Simulation summary

When the formation of Cu(CH<sub>3</sub>N(CH<sub>2</sub>)CH<sub>2</sub>CH(CH<sub>3</sub>)O)(dmap) and H<sub>2</sub> from Cu(dmap)2 and atomic hydrogen by gas-phase abstraction (dmap: 1-dimethylamino-2-propoxide) is calculated with transition-state theory with Eckart tunneling on PBE0-D3(BJ)//ωB97X-D3(BJ) (remark: not checked against measurements; spin-contaminated), the decadic logarithm of the reaction rate constant in cm³ per molecule per second at 100 °C in the high-pressure limit is -13.1, the decadic logarithm of the reaction rate constant in cm³ per molecule per second at 200 °C in the high-pressure limit is -12.7, the decadic logarithm of the reaction rate constant in cm³ per molecule per second at 300 °C in the high-pressure limit is -12.4 and the decadic logarithm of the reaction rate constant in cm³ per molecule per second at 400 °C in the high-pressure limit is -12.2.

We ran DFT (r2SCAN) on an O atom (bonded to 2 In and 2 Ga at 1.86 to 2.39 Å) in InGaZnO<sub>4</sub> (amorphous, low density, 5.53 g/cm³) (undefected host, quenched structure no. 6) (remark: such values missed their lab check; a learned potential made the glass) and found that its ¹⁷O C_Q is -3.30 MHz and its EFG asymmetry parameter η is 0.34.

We ran RPBE on hydrogen at the coincidence-lattice interface of copper (111) with the tantalum-terminated (0001) face of WC-type TaN (solute coverage 1 atom per 0.66 nm², 4:3 coincidence cell, 30° rotation, TaN strained -0.6% and -0.6%) (remark: not checked against measurements; an idealized interface, with no sites tried inside the TaN) and found that its ΔE<sub>seg</sub> for the lowest-energy segregation site, bulk Cu interstitial reference (negative = attractive) is -0.65 eV.

When AlCl3 adsorbed on bare TaC(100) (coverage 0.78 per nm², intact) is calculated with r²SCAN+rVV10 (remark: this method missed its lab check), the adsorption energy E<sub>ads</sub>, with ½ E(Al<sub>2</sub>Cl<sub>6</sub>) as the adsorbate reference is -2.26 eV.

When an O atom (bonded to 3 Rh of the surface; one of 2 alike) of the adsorbed product of the step O2 → O* + O* (O2 dissociates at its O-O bond) on adsorbate-free Rh (111) facet (at a coverage of 1.01/nm²) is calculated with r²SCAN ΔSCF on r²SCAN+rVV10 geometries (remark: the product may have lower forms), the E<sub>B</sub>(O 1s) (E<sub>F</sub> = 0, calibrated to one experimental line) is 529.77 eV.

We ran rev-vdW-DF2//r²SCAN+rVV10 on the reaction O-H* + Hf(OMe)4 → O-Hf(OMe)3* + MeOH (first ligand exchange) on α-cristobalite SiO<sub>2</sub>(101) with 4.9 Q3 silanols (single Si-OH) per nm² (in-plane supercell area 1.63 nm²) (remark: r2SCAN+rVV10 missed its lab check on barriers) and found that its E<sub>a</sub> (relative to the adsorbed state) is 0.00 eV, its relative energy of the transition state (zero = separated reactants) is -1.24 eV, its E<sub>b</sub>,rev referenced to the adsorbed products is 0.55 eV and its effective energy barrier including the desorption step (largest climb from any state to any later state) is 0.80 eV.

When lanthanum-doped wurtzite AlN (16.7% of cation sites) with dopants filling consecutive basal planes in turn (unstressed, Al<sub>40</sub>La<sub>8</sub>N<sub>48</sub> simulation cell, polarization switching of 48 f.u. along the lowest unconstrained path identified) is calculated with r²SCAN+rVV10 (remark: not checked against measurements; the path passes a structure below both polar states; the saddle is unconfirmed), the energy barrier for polarization reversal is 29.3 meV per formula unit.

We ran hybrid DFT (HSE06) on Au<sub>i</sub> in 4H-SiC (space group P6<sub>3</sub>mc) (charge-state-specific ground-state geometry) (remark: not checked against measurements) and found that its (+2/+1) charge transition level above the VBM at -1.5% hydrostatic volume change is 0.560 eV, its (+2/+1) charge transition level above the VBM at +1.5% hydrostatic volume change is 0.543 eV, its thermodynamic transition level ε(+2/+1) relative to the valence band maximum under -2% biaxial strain in the (001) plane is 0.560 eV, its thermodynamic transition level ε(+2/+1) relative to the valence band maximum under +2% biaxial strain in the (001) plane is 0.472 eV, its ε(+2/+1) − E<sub>VBM</sub> for the lowest-energy orientation under [100] uniaxial stress at -1% strain is 0.512 eV and its ε(+2/+1) − E<sub>VBM</sub> for the lowest-energy orientation under [100] uniaxial stress at +1% strain is 0.517 eV.

When one Zr atom on a substrate-free 1H-WS<sub>2</sub> single layer with an isolated S vacancy in the upper atomic plane of S (landing site for approach from below) is calculated with r²SCAN+rVV10 (remark: this method missed its lab check), the atom height above the monolayer mid-plane is -3.16 Å.

We ran DFT (r2SCAN) on Zr_Hf at the (0001) I2 stacking fault in Hf (space group P6<sub>3</sub>/mmc) (remark: this method missed its lab check) and found that its change in fault energy per 1% of sites, estimated for a dilute random solid solution is -0.7 mJ/m².

We ran r²SCAN+rVV10 on the reaction [C5H14NSi]* + Hf(NMe2)4 → NMe2* + [C5H14NSi]Hf(NMe2)3* (Hf(NMe2)4 = tetrakis(dimethylamido)hafnium) at a full inhibitor layer of (dimethylamino)trimethylsilane (bound by SiMe3(NMe2) → SiC5H14N* + ½ H2; 2.0 per nm²) on bare W(110) (1.48 nm² cell) and found that its shorter forming-or-breaking Hf-N distance at the TS is 2.51 Å, its larger reactive Hf-N separation at the transition state is 2.97 Å and its transition-state N–W distance (reacting atoms) is 2.22 Å.

When SiMe3Cl adsorbed on bare GaAs(110) (coverage 0.74 per nm², intact) is calculated with r²SCAN+rVV10, the shortest bond from adsorbate Cl to surface Ga is 2.66 Å and the largest change in d(Si–Cl) from the free to the adsorbed molecule is 0.053 Å.

We ran PBE0-D4//rev-vdW-DF2 on solid Zn(Me)2 (molecular solid, space group: P21/c, formula units per primitive cell: 4) (remark: the same calculation in rev-vdW-DF2 missed its lab check on differences between like compounds; melting and decomposition are ignored; this method overstates metal-organics' vapor pressures, on average over tenfold) and found that its log10 VP (Pa, -150 °C) is -4.3, its log10 VP (Pa, -100 °C) is 0.8, its log10 VP (Pa, -50 °C) is 3.5, its log10 VP (Pa, 25 °C) is 5.9 and its temperature for a sublimation pressure of 1 Torr is 194 K.

When gaseous Si2H5 (name: disilanyl radical) is calculated with ωB97M-V without VV10//ωB97X-D3(BJ) (remark: not checked against measurements), the α<sub>iso</sub> (static, electronic) is 9.74 Å3.

When the Cl–Zn pair (neutral atoms, isolated) (unrestricted formalism, lowest electronic state obtained) is calculated with scalar-relativistic r²SCAN, the N↑ − N↓ at 1.8 Å separation is 1 and the N↑ − N↓ at 2 Å separation is 1.

When an In atom (bonded to 5 O; 3.51 Å from the defect) at interstitial H (charge +1; as a hydroxyl; nearest metals In at 2.6 Å, In at 2.7 Å, In at 2.8 Å, Ga at 2.9 Å and In at 3.5 Å) in a-InGaO (In:Ga = 3:1) is calculated with LAK on r²SCAN geometries (remark: such values missed their lab check, which had only other elements; a learned potential made the glass), the ¹¹⁵In quadrupolar coupling constant C_Q is -234 MHz.

When an O atom (bonded to 2 Si at 1.61 to 1.62 Å with an angle of 144°; 2.0 Å into the amorphous SiO2 from the interface) in a stack of (001)Si/SiO<sub>2</sub> structure (model no. 2) is calculated with PBEsol ΔSCF on HSE06 geometries (remark: atoms' shifts narrowly missed their lab check; one small model of the interface), the O 1s chemical shift from the average binding energy in the bulk-like region of the amorphous SiO<sub>2</sub> is -0.02 eV, the O 1s BE shift due to initial-state effects, relative to the average BE inside the a-SiO<sub>2</sub> layer is 0.13 eV and the final-state term of ΔE<sub>B</sub>(O 1s) relative to the mean line inside the a-SiO<sub>2</sub> is -0.15 eV.

We ran r²SCAN on HSE06 geometries on Ti<sub>i</sub> in wurtzite GaN (charge +3, spin 1/2, about Cs symmetry, nucleus: N with 1 Ti at 1.83 Å and 3 Ga at 1.98 to 2.05 Å, 1.83 Å from the atom with the most spin) and found that its C<sub>Q</sub>(¹⁴N) is -1.87 MHz and its spin density integrated over the atom's Voronoi cell is -0.031 electrons.

When the ligand transfer F* + SiCl3(CH3) → Cl* + SiFCl2(CH3), which hands Cl to a top Al atom (originally bonded to 3 O and 3 F) on surface-fluorinated α-Al<sub>2</sub>O<sub>3</sub>(0001), 15.3 F nm⁻² (1.37 nm² slab cell) is calculated with RPBE//r²SCAN+rVV10 (remark: not checked against measurements; a surface atom is also pulled from its site), the final-state energy before desorption, relative to the separated reactants is 1.70 eV.

When the Si adatom on Si/Zr-terminated C49 ZrSi2(001) (ideal cut) is calculated with RPBE (remark: the same calculation in r2SCAN missed its lab check on pure metals' adatoms; this ideal face wouldn't be stable in equilibrium), the activation energy for migration along [100] is 0.47 eV and the energy barrier for migration parallel to [100] from the lowest metastable minimum on the path is 0.15 eV.

We ran ωB97M-V//PBE0-D3(BJ) on gaseous Ir(iPr-amd)(cod) (cod: 1,5-cyclooctadiene, iPr-amd: N,N'-diisopropylacetamidinato) and found that its spin multiplicity of the ground state is 1.

We ran r²SCAN+rVV10 on the band of the N-H stretch of hydrogen-bonded NH bonded to two Si (mixed with the antisymmetric C-H stretch of CH2 bonded to C and Si; the lower in wavenumber of 2 such; 2 modes per cell) at the reacting site after the step N-H* + Si(nPr)Cl3 → N-Si(nPr)Cl2* + HCl on β-Si<sub>3</sub>N<sub>4</sub>(0001) with 6.0 NH<sub>2</sub>/nm² and 6.0 NH/nm² (1.5 nm² per periodic cell) (remark: not checked against measurements; the product may have lower forms) and found that its infrared intensity per cell for polarization perpendicular to the surface is 110 km/mol.

When a Cl atom (bonded to Cl) of intact adsorbed Cl2 on Ir(111), with a quarter layer of O in fcc hollows (2×2) (coverage 0.98 per nm²) is calculated with RPBE ΔSCF on r²SCAN+rVV10 geometries (remark: not checked against measurements; at best metastable, as a reacted form is lower), the Cl 2p3/2 BE shift vs. Cl bound to Cl in Cl<sub>2</sub>(g), with the adsorbate-free surface's work function added is -6.25 eV.

We ran rev-vdW-DF2 on SiH<sub>2</sub>SiH<sub>2</sub> on Si-terminated MnP-type RhSi(011), axes b < a < c (remark: some starts fell apart, so it may be short-lived) and found that its sum of net atomic Bader charges over the adsorbate is 0.41 e, its ΔWF on adsorption, 1.58 nm² per adsorbate is -0.14 eV and its ω<sub>max</sub> of the adsorbate (harmonic) is 2095 cm^-1.

When a Ga atom (with a share of the trapped electrons; neighbours O at 1.83, 1.89 and 1.97 Å; nearest metal Ga at 2.45 Å; 1.73 Å from the defect) at an O vacancy (charge 0; the missing O was bonded to 3 Ga; nearest metals Ga at 1.3 Å, Ga at 1.7 Å, Ga at 3.0 Å, Ga at 3.2 Å and Ga at 3.3 Å) in amorphous Ga2O3 is calculated with LAK ΔSCF on r²SCAN geometries (remark: not checked against measurements; a learned potential made the glass; includes a lasting rearrangement of the glass), the ΔBE(Ga 2p) relative to the Ga mean in the defect-free film is -0.26 eV.

We ran harmonic transition-state theory on RPBE//rev-vdW-DF2 on the reaction MoH2Cp2* + H* → MoHCp2* + H2* on Si-terminated tetragonal MoSi2(112) and found that its base-10 logarithm of the per-site forward rate constant in s⁻¹ at 200 °C and unit coverages is 2.4, its base-10 logarithm of the per-site forward rate constant in s⁻¹ at 300 °C and unit coverages is 4.2, its base-10 logarithm of the per-site forward rate constant in s⁻¹ at 400 °C and unit coverages is 5.4 and its common logarithm of the rate constant of the back reaction in s⁻¹ per site, at 300 °C and unit coverages is 5.0.

When a stack of two oppositely oriented PtS<sub>2</sub> monolayers halfway between the AbC AcB and AbC BaC arrangements (P = 2 GPa along the layer normal, ABC notation starting at the bottom, uppercase for anion sites) is calculated with rev-vdW-DF2 (remark: not checked against measurements; sensitive to the choice of valence shells), the energy (enthalpy) with respect to AbC AcB stacking is 42.78 meV per unit cell and the distance from the top atomic plane of the lower layer to the bottom atomic plane of the upper layer is 2.696 Å.

We ran scalar-relativistic r²SCAN on an isolated pair of neutral C and Zr atoms (lowest electronic state found) and found that its highest occupied molecular orbital energy at a separation of 0.125 Å is -4.55 eV, its highest occupied molecular orbital energy at a separation of 0.15 Å is -4.61 eV, its highest occupied molecular orbital energy at a separation of 0.2 Å is -4.71 eV, its highest occupied molecular orbital energy at a separation of 0.25 Å is -3.62 eV, its highest occupied molecular orbital energy at a separation of 0.3 Å is -4.42 eV and its highest occupied molecular orbital energy at a separation of 0.35 Å is -4.15 eV.

We ran harmonic transition-state theory on RPBE//rev-vdW-DF2 on the dissociation of adsorbed AlBrCl3 into adsorbed AlCl3 and Br on the Al/Sc-terminated Al3Sc(111) surface and found that its log10 of the forward rate coefficient in s⁻¹ at 200 °C is 9.0, its log10 of the forward rate coefficient in s⁻¹ at 300 °C is 9.6, its log10 of the forward rate coefficient in s⁻¹ at 400 °C is 10.0 and its common logarithm of the rate constant of the back reaction in s⁻¹ per site, at 300 °C and unit coverages is 4.5.

When the aqueous cleavage of the Si-F bond of Si(OSiH3)(OH)2-F (a cluster model of fluorinated SiO2) by water (model with 3 extra explicit waters, reacting associatively in pure water) is calculated with LC-ωPBE-D3(BJ)/SMD//B3LYP-D4 (remark: this method missed its lab check), the free energy of the product complex with respect to the isolated reactants at 25 °C is 25.3 kJ/mol.

We ran DFT (r2SCAN) on slip by 1/2[110] on (001) in Pt (space group Fm-3m) and found that its magnitude of the slip displacement vector is 2.787 Å.

When the gas-phase dissociation CH3CF2⁺ → CH3CF + F⁺ (parent molecule: 1,1-difluoroethyl radical) is calculated with ωB97M-V//ωB97X-D3(BJ) (remark: not checked against measurements), the fragmentation energy at 0 K is 14.39 eV.